DFT results

1. Sc$_{4}$O$_{3}$ (Cmmm, no. 65), spin-orbit: if heavy: r²SCAN with the coupling to phonons Sommerfeld coefficient γ (r2SCAN, SOC-corrected where applicable) 14.92 mJ/(mol K²)
2. RhBi$_{3}$ (Pnma, no. 62): Eliashberg theory (on r²SCAN's linear response, with PBEsol's spin-orbit correction) Sommerfeld coefficient γ (r2SCAN, SOC-corrected where applicable) 9.27 mJ/(mol K²), T$_{c}$ (anisotropic Eliashberg, r2SCAN, any SOC correction included) 2.6 K, electron-phonon coupling constant 0.76, isotropic Eliashberg T$_{c}$ 2.4 K, relative spread of the superconducting gap over the Fermi surface (r2SCAN, with any SOC correction) 27 %, London magnetic penetration depth of the defect-free crystal (r2SCAN plus any SOC correction) 99 nm; vs experiment: superconducting temperature 3.2 K (NiB3 type, orthorhombic)